Computed values

Formula & Space group & Case & Theory & Remark & Result \\
\hline
Cd₄SSe₂Te & P4̄m2, tetragonal & at a pressure of 2 GPa & Stillinger-Weber (force field) & - & atomic volume 27.4 Å³ per atom \\
Rb₂NaInF₆ & I4/m, tetragonal & +1.2% equibiaxial strain in (110) & PET-MAD-S 1.6 (machine-learned potential) & doubtful & atomic volume 16.5 Å³ per atom \\
TaWNb & Amm2, orthorhombic & - & SG4 & - & calculated E_g 0.00 eV \\
W6PbGe2P3 & Cmm2 & - & DFT-PBEsol & - & atomic volume 15.5 Å³ per atom \\
CdSnBi2 & I-42d & - & DFT (r2SCAN) & - & atomic volume 38.2 Å³ per atom \\
GeSnS2Te2 & P3m1 & - & HISS & - & calculated E_g 0.00 eV \\
LiRhNiIn & F4̄3m, cubic & - & MACE-MPA-0 (machine-learned potential) & - & bulk elastic modulus 107 GPa \\
TiRh4Zn2Ga & P4/mmm & - & DFT (r2SCAN) & - & calculated E_g 0.00 eV \\